Calculated properties

Co on the Si site at the (011) twin boundary in MnP-type NiSi, 1.51 solute atoms per nm² by DFT (r2SCAN) (remark: the solute's site lies off the boundary plane) → shortest Co-Ni distance 2.40 Å, shortest Co-Si distance 2.47 Å, Bader charge of the Co solute 0.24 e, expansion normal to the boundary, relative to the clean one -0.03 Å, magnetic moment of the Co solute 1.88 μB